dangling bond on a Si atom back-bonded to three O atoms near the interface between nitrided SiO2 and Si(001), 5.8 Å into the amorphous SiO2 from interface 1, total charge 0, reaction: Si• + H2 → Si-H + H by r²SCAN+rVV10 + transition-state theory with a kT/h prefactor (remark: one path at one site in one model; the same calculation in HSE06 missed its lab check) => log10(kf/s⁻¹) with zero-point energy correction at 125 °C 10.2, log10(kf/s⁻¹) with zero-point energy correction at 400 °C 11.5
near-interface Si dangling bond with two C and one N back-bonds at nitrided SiO2 on 4H-SiC(11-20), 0.6 Å into the 4H-SiC from interface 1, total charge 0, reaction: Si• + NH3 → Si-NH2 + H by HSE06 + transition-state theory with a kT/h prefactor (remark: one path at one site in one model; the bonds that change differ from those named; not checked against measurements) => log10(kf/s⁻¹) with zero-point energy correction at 125 °C -1.3, log10(kf/s⁻¹) with zero-point energy correction at 400 °C 4.7, log10 of the ZPE-corrected reverse rate constant in s⁻¹ at 125 °C 9.6, log10 of the ZPE-corrected reverse rate constant in s⁻¹ at 400 °C 11.2
a Si dangling bond (backed by three Si) near the interface of SiO2 on Si0.75Ge0.25(001) strained to Si, 0.8 Å into the Si0.75Ge0.25 from interface 2, total charge -1, reaction: Si-H → H in one of that atom's back bonds by HISS + transition-state theory with a kT/h prefactor (remark: one path at one site in one model; a carrier stays in the bands, so the reacting atoms have another charge; the same calculation in HSE06 missed its lab check) => log10(kf/s⁻¹) with zero-point energy correction at 125 °C -10.4, log10(kf/s⁻¹) with zero-point energy correction at 400 °C -0.6, log10 of the ZPE-corrected reverse rate constant in s⁻¹ at 125 °C 8.7, log10 of the ZPE-corrected reverse rate constant in s⁻¹ at 400 °C 10.6